Simulation summary

When TbCuO2 (P63/mmc) (temperature: 1200) is calculated with PET-OMat corrected by r²SCAN, the maximum minus minimum axial CTE (300–1200 K, MD with a DFT-corrected MLIP) is 2.0 10⁻⁶/K and the absolute value of the average linear CTE (300–1200 K) is 5.4 10⁻⁶/K.

When Mn4AsCl5 (C2/m) is calculated with r²SCAN+U+rVV10, the theoretical density is 3.21 g cm⁻³ and the energy relative to competing phases is -1 meV per atom.

When Li3MnTaO5 (P-1) is calculated with r²SCAN+U, the heat of formation is -2.58 eV atom⁻¹.

We ran HSE06 on BaSc2ZrS6 (P312) and found that its theoretical lowest direct bandgap is 2.93 eV.